According to r2SCAN, SrY2O4 (space group Pnma) has a closest Y–O contact distance of 2.21 Å and a closest Sr–O contact distance of 2.61 Å. At the r2SCAN level, SrGeOSe2 (space group P212121) shows a closest Ge–O contact distance of 1.80 Å, a closest Ge–Se contact distance of 2.30 Å and a closest Sr–O contact distance of 2.49 Å. According to r2SCAN, Bi2Nb3S6 (space group P63/mcm) has a closest Nb–S contact distance of 2.47 Å and a closest Bi–S contact distance of 2.82 Å. At the r2SCAN level, Ba3LaIr2O9 (space group C2/c) shows a closest Ir–O contact distance of 1.94 Å, a closest La–O contact distance of 2.33 Å and a closest Ba–O contact distance of 2.76 Å. According to r2SCAN+rVV10, Pb2HgO2I2 (space group C2/m) has a closest Hg–O contact distance of 2.07 Å, a closest Pb–O contact distance of 2.34 Å and a closest Hg–I contact distance of 3.29 Å. According to r2SCAN+rVV10, SmSbTe (space group P4/nmm) has a Sb–Sb nearest-neighbor distance of 3.03 Å and a closest Sm–Te contact distance of 3.18 Å. At the r2SCAN+U level, Ba5Mo2O10 (space group Cc) shows a closest Mo–O contact distance of 1.83 Å and a closest Ba–O contact distance of 2.47 Å. According to r2SCAN+rVV10, Ca2I3Cl (space group C2/m) has a closest Ca–Cl contact distance of 2.76 Å and a closest Ca–I contact distance of 3.08 Å.